[r2SCAN] Gd2CN2O2 in P-3m1, No. 164, -0.75% (0001) biaxial strain: net magnetic moment = 2.00 μB/atom
[M05-2X] S in P21/c, -3.6% uniaxial strain along [001]: computed smallest direct gap = 6.107 eV